DFT results

| formula | symmetry | functional | electronic DOS at the Fermi energy [per eV per atom] |
|---|---|---|---|
| RhLaS | P6̄m2 | r2SCAN | 0.095 |
| CuTmAs₂ | P4/nmm | r2SCAN | 0.19 |
| L21 InAu₂U | - | r2SCAN | 0.58 |
| NbZr₃C₄ | R3̄m | r2SCAN | 0.25 |